Al2 C3 Hf5 in C2/m, monoclinic | DFT-PBE | D(E) averaged from about 0.4 eV below to about 0.4 eV above E$_F$ 0.293 states/eV per atom
Fe3 Li3 O8 Te1 in R-3m, rhombohedral, substitutional P on the O site (P$_{O}$) (6-fold site), 12.5% P doping | DFT (r2SCAN) | D(E) averaged from about 0.4 eV below to about 0.4 eV above E$_F$ 0.263 states/eV per atom | spin polarisation in the vicinity of the Fermi level -13.49 % | total spin moment m$_s$ of the cell 9.934 Bohr magnetons | largest local spin magnetic moment μ$_{spin}$ 3.177 Bohr magnetons
Ca1 In2 Si2 in P2, monoclinic, substitutional Sb on the Si site (Sb$_{Si}$) (5-fold site), 1 of 12 replaced | DFT (r2SCAN) | D(E) averaged from about 0.4 eV below to about 0.4 eV above E$_F$ 0.164 states/eV per atom
La5 Sb3 in P6$_3$/mcm, hexagonal, substitutional As on the Sb site (As$_{Sb}$), 1 of 12 replaced | DFT-PBE | D(E) averaged from about 0.4 eV below to about 0.4 eV above E$_F$ 1.033 states/eV per atom
alpha-WSi$_2$, substitutional Sn on the Si site (Sn$_{Si}$), 1 of 18 replaced | DFT-PBE | D(E) averaged from about 0.4 eV below to about 0.4 eV above E$_F$ 0.149 states/eV per atom
Hf1 Mo4 Zr1 in F-43m, cubic, substitutional Ta on the Zr site (Ta$_{Zr}$), 1 of 4 replaced | DFT (r2SCAN) | D(E) averaged from about 0.4 eV below to about 0.4 eV above E$_F$ 0.519 states/eV per atom
Ni2 Si1 Ta3 in Fd-3m, cubic | DFT (r2SCAN) | D(E) averaged from about 0.4 eV below to about 0.4 eV above E$_F$ 0.778 states/eV per atom
C1 Mo1 N1 Ta1 in P3m1, trigonal, substitutional O on the N site (O$_{N}$) (next to 6 Mo), 25% O doping | PW91 | D(E) averaged from about 0.4 eV below to about 0.4 eV above E$_F$ 0.402 states/eV per atom
Ru2 Sc1 in P6$_3$/mmc, hexagonal, substitutional Ti on the Sc site (Ti$_{Sc}$), 8.33% Ti doping | DFT-PBEsol | D(E) averaged from about 0.4 eV below to about 0.4 eV above E$_F$ 1.016 states/eV per atom
Al6 Nb1 W1 in Cmmm, orthorhombic, substitutional Zn on the Al site (Zn$_{Al}$) (site 1 of 3), 1 of 24 replaced | PBE+rVV10L | D(E) averaged from about 0.4 eV below to about 0.4 eV above E$_F$ 0.274 states/eV per atom
La1 Ru2 Si2 in I4/mmm, tetragonal, substitutional As on the Si site (As$_{Si}$), 1 of 10 replaced | DFT-PBEsol | D(E) averaged from about 0.4 eV below to about 0.4 eV above E$_F$ 0.472 states/eV per atom
C1 Ge1 Sn2 in R3m, rhombohedral, neutral vacancy on the Ge sublattice (V$_{Ge}$), 28-atom supercell | RPBE | D(E) averaged from about 0.4 eV below to about 0.4 eV above E$_F$ 0.195 states/eV per atom
C1 Si3 in P-4m2, tetragonal, substitutional P on the Si site (P$_{Si}$) (next to 2 C), 16.7% P doping | DFT-PBE | D(E) averaged from about 0.4 eV below to about 0.4 eV above E$_F$ 0.179 states/eV per atom
Co2 Ge2 La1 in I4/mmm, tetragonal, substitutional Gd on the La site (Gd$_{La}$), 1 of 5 replaced | LDA+U | D(E) averaged from about 0.4 eV below to about 0.4 eV above E$_F$ 0.857 states/eV per atom | spin polarisation in the vicinity of the Fermi level 0.85 % | total spin moment m$_s$ of the cell 7.292 Bohr magnetons | largest local spin magnetic moment μ$_{spin}$ 7.096 Bohr magnetons
N2 Nb1 Ta1 in Cm, monoclinic, neutral vacancy on the Ta sublattice (V$_{Ta}$) (site 1 of 2), 24-atom supercell | DFT (r2SCAN) | D(E) averaged from about 0.4 eV below to about 0.4 eV above E$_F$ 0.194 states/eV per atom
S4 Sn1 Ta1, substitutional Bi on the Ta site (Bi$_{Ta}$) in a sheet, 1 of 6 replaced | DFT (r2SCAN) | D(E) averaged from about 0.4 eV below to about 0.4 eV above E$_F$ 0.242 states/eV per atom